Within r²SCAN, K2CaCd2Te4 (space group C2/m) is found to have a ΔHf of -1.1 eV atom⁻¹.
NaAlSe2 (space group P-3m1) was studied in PBEsol, where its bulk modulus equals 51 GPa.
Within PET-OMAD-S (machine-learned potential), Mg2Y3In (space group P-3m1) (remark: without LO-TO splitting) is found to have a highest-frequency Γ mode without LO–TO splitting of 221 cm⁻¹.
Within HSE06, ZrGeO4 (space group I41md) is found to have a mass per unit volume of 5.706 g/cm^3, a mean NN distance of 1.903 Å, a lattice parameter a of 6.556 Å, a c of 6.170 Å and an average nearest-neighbor distance at the 6-coordinate Ge site of 1.927 Å.
ZrTi2Ni3Si3 (space group P3m1) (-1.5% biaxial strain in the (0001) plane) was studied in TASK, where its computed band-gap energy equals 0.9 eV.
Co4Al3Sn (space group P4/mmm) was studied in PBEsol, where its computed band-gap energy equals 0.0 eV.
Within PBEsol, RuGa2 (space group Fddd) (+1.5% biaxial strain parallel to (001)) is found to have a cell volume per atom of 14 Å3/atom.
Na2AgCl3 (space group Immm) (+1% biaxial strain in the (001) plane) was studied in PBE0, where its computed Eg (direct) equals 5.206 eV, its energy difference ΔE with respect to the unstrained lattice equals 0.662 meV/atom and its average of the two in-plane principal stresses (tension taken as positive) equals 0.472 GPa.
Within DD-r²SCANH, InGa4P2As3 (space group R3m) (1 GPa) is found to have a computed Eg (direct) of 1.552 eV.
Mg4PdIn (space group I422) was studied in HSE12s+SOC, where its cell volume per atom equals 21 Å3/atom.
Within r²SCAN, BaCuGaGe2 (space group I-4m2) is found to have a ΔHf of -0.4 eV atom⁻¹.
GaAl2As2Sb (space group I-4m2) (uniaxially strained by +0.75% along [100]) was studied in PET-OMat-S (machine-learned potential), where its average lattice thermal conductivity at 300 K equals 25.69 W/m·K, its 300 K lattice thermal conductivity (LTC) transverse to the c axis equals 28.57 W/m·K and its mean κ_lat of the monoisotopic crystal at T = 300 K equals 26.06 W/m·K.
Within SCAN+rVV10, BaPtO3 (space group P6_3mc) is found to have a cell volume per atom of 15 Å3/atom.
NaAgF2 (space group P6_3/mmc) was studied in r²SCAN, where its electron band mass equals 0.58 m_0.
SrLaIr4 (space group F-43m) was studied in PET-OMat-S (machine-learned potential), where its bulk modulus equals 152 GPa.
Within r²SCAN, CeIrGa3 (space group Fmm2) is found to have a lattice parameter a of 5.981 Å, a length of lattice vector b of 5.973 Å, a c of 10.62 Å, a mass per unit volume of 9.478 g/cm^3, a mean NN distance of 2.581 Å and a mean Ce–neighbor distance (16 nearest neighbors) of 3.312 Å.
LiCuInAlTe4 (space group I-4) (+1% uniaxial strain along [110]) was studied in r²SCAN, where its static relative permittivity equals 10.
Hf3Fe2CoPt6 (space group C2/m) was studied in r²SCAN, where its magnetic moment equals 0.4 μB/atom.
In3AlP3Bi (space group R3m) was studied in r²SCAN, where its lowest q = 0 optical phonon frequency ν_opt (minus sign if imaginary) equals 49.70 cm⁻¹, its average lattice thermal conductivity at 300 K equals 11.20 W/m·K, its 300 K lattice thermal conductivity (LTC) transverse to the c axis equals 10.21 W/m·K, its lattice thermal conductivity in the c direction at 300 K equals 13.18 W/m·K and its mean κ_lat of the monoisotopic crystal at T = 300 K equals 11.22 W/m·K.
SiTe2 (space group I-42d) (uniaxially strained by +0.8% along [001]) was studied in r²SCAN (remark: without LO-TO splitting), where its highest-frequency Γ mode without LO–TO splitting equals 377 cm⁻¹.
NbOBr2 (space group C2) was studied in HSE06+D3(BJ), where its computed band-gap energy equals 1.8 eV.
V2SSeTe2 (space group R3m) (on the lattice of Zr2SSeTe2) was studied in r²SCAN+rVV10, where its magnetic moment equals 0.4 μB/atom.
Y6InBiO2 (space group Fm-3m) was studied in LDA (VWN), where its D(E) averaged from about 0.4 eV below to about 0.4 eV above EF equals 0.860 states/eV per atom.
Within HSE06, Zn4OTe3 (space group P-43m) (+1.5% biaxial strain in the (001) plane) (remark: doubtful) is found to have a computed band-gap energy of 0.5 eV.